{"formula": "a-Sn–In–Ga–O (22.1 at.% Sn, 7.5 at.% In, 6 at.% Ga and 64.4 at.% O)", "xc": "r2SCAN with HSE06's shift", "remark": "a learned potential made the glass", "refractive index at 633 nm": 2.076}
{"formula": "a-Zn–Ga–In–O (30.9 at.% Zn, 12 at.% Ga, 3.2 at.% In and 53.8 at.% O)", "xc": "r2SCAN with HSE06's shift", "remark": "a learned potential made the glass", "refractive index at 633 nm": 2.004}
{"formula": "a-Sn–Zn–Mg–O (16.3 at.% Sn, 14.6 at.% Zn, 10.9 at.% Mg and 58.2 at.% O)", "xc": "r2SCAN with HSE06's shift", "remark": "a learned potential made the glass", "refractive index at 633 nm": 1.988}
{"formula": "amorphous Sn38In36Hf26 oxide", "xc": "r2SCAN with HSE06's shift", "remark": "a learned potential made the glass", "refractive index at 633 nm": 2.068}
{"formula": "a-Ga–Sn–Zn–O (20.2 at.% Ga, 13.7 at.% Sn, 4.2 at.% Zn and 61.9 at.% O)", "xc": "r2SCAN with HSE06's shift", "remark": "a learned potential made the glass", "refractive index at 633 nm": 1.981}
{"formula": "a-In–Hf–O (31.2 at.% In, 7.3 at.% Hf and 61.5 at.% O)", "xc": "r2SCAN with HSE06's shift", "remark": "a learned potential made the glass", "refractive index at 633 nm": 2.094}
{"formula": "a-SiCN:H (65 at.% Si, 6 at.% C, 7 at.% N and 22 at.% H, density 2.010 g/cm³)", "xc": "r2SCAN with HSE06's shift", "remark": "a learned potential made the glass; this method failed a lab check: refractive index", "refractive index at 633 nm": 3.533}
{"formula": "amorphous In74Si20Ga6 oxide", "xc": "r2SCAN with HSE06's shift", "remark": "a learned potential made the glass", "refractive index at 633 nm": 1.960}
{"formula": "a-In–Ge–Al–O (29.9 at.% In, 5.8 at.% Ge, 3.1 at.% Al and 61.2 at.% O)", "xc": "r2SCAN with HSE06's shift", "remark": "a learned potential made the glass", "refractive index at 633 nm": 2.041}
{"formula": "a-SiCN:H (31 at.% Si, 28 at.% C, 15 at.% N and 26 at.% H, density 2.413 g/cm³)", "xc": "r2SCAN with HSE06's shift", "remark": "a learned potential made the glass; this method failed a lab check: refractive index", "refractive index at 633 nm": 2.306}
{"formula": "a-Al–La–Si–O–N (22.4 at.% Al, 12.6 at.% La, 5.7 at.% Si, 49.8 at.% O and 9.5 at.% N)", "xc": "r2SCAN with HSE06's shift", "remark": "a learned potential made the glass", "refractive index at 633 nm": 1.870}
{"formula": "a-Si:H (51 at.% Si and 49 at.% H, density 1.983 g/cm³)", "xc": "r2SCAN with HSE06's shift", "remark": "a learned potential made the glass; this method failed a lab check: refractive index", "refractive index at 633 nm": 3.156}
{"formula": "amorphous In82Si18 oxide", "xc": "r2SCAN with HSE06's shift", "remark": "a learned potential made the glass", "refractive index at 633 nm": 2.001}
{"formula": "a-Zn–Si–Al–O (24.6 at.% Zn, 12.3 at.% Si, 5.5 at.% Al and 57.5 at.% O)", "xc": "r2SCAN with HSE06's shift", "remark": "a learned potential made the glass", "refractive index at 633 nm": 1.754}
{"formula": "amorphous Sn68In32 oxide", "xc": "r2SCAN with HSE06's shift", "remark": "a learned potential made the glass", "refractive index at 633 nm": 2.096}
{"formula": "a-In–Ge–Sn–O (26.4 at.% In, 9.4 at.% Ge, 1.9 at.% Sn and 62.3 at.% O)", "xc": "r2SCAN with HSE06's shift", "remark": "a learned potential made the glass", "refractive index at 633 nm": 2.038}